Computed values

- GeSiC (#12): DFT-r2SCAN density of states within about 0.4 eV of the Fermi energy 0.058 states/eV per atom
- Pt₅S₃Se₇ (#156), Br_Se (site 5 of 7), doped with 4.76% bromine: rev-vdW-DF2 density of states within about 0.4 eV of the Fermi energy 0.302 states/eV per atom
- Ti4Al2CN (P-3m1): DFT-r2SCAN density of states within about 0.4 eV of the Fermi energy 0.412 states/eV per atom
- Ba₃HfPb₂O₉ (#123), Vac_O⁰ (site 4 of 4), 30-atom simulation cell: DFT-r2SCAN (remark: doubtful: the average over energy may be far from the value at the Fermi level itself, and can even change the other way) density of states within about 0.4 eV of the Fermi energy 0.054 states/eV per atom
- BaTi₂As₂O (#123), Mn_Ti, 1 out of 8: DFT-PBEsol density of states within about 0.4 eV of the Fermi energy 0.587 states/eV per atom, spin polarization near EF -4.52 %, net μ_spin per cell 1.532 Bohr magnetons, maximum local spin moment 2.751 Bohr magnetons
- NbSn₂S₆ (#164), In_Sn, doped with 12.5% indium: DFT-PBE density of states within about 0.4 eV of the Fermi energy 0.330 states/eV per atom
- TaWS4 (P-6m2), neutral S vacancy (next to 3 W), 24-atom cell: PBE+D3(BJ) density of states within about 0.4 eV of the Fermi energy 0.388 states/eV per atom
- W₂Mo₃N₅ (#187): DFT-PBE density of states within about 0.4 eV of the Fermi energy 0.557 states/eV per atom